Computed values

According to r²SCAN on HSE06 geometries, an In-vacancy complex (VGe–InGe) in diamond-cubic Ge (at the measured lattice, charge 0, spin 1/2, about C2h symmetry, nucleus: Ge with 4 Ge at 2.44 to 2.45 Å, 4.13 Å from the atom with the most spin, mean of 4 alike) (remark: probably depends on the cell's size; sensitive to the k-mesh; the isotropic part lacks core polarization) has an isotropic ⁷³Ge hyperfine coupling a of -7.63 MHz and an axial ⁷³Ge hyperfine coupling b (A∥ = a + 2b) of -0.86 MHz.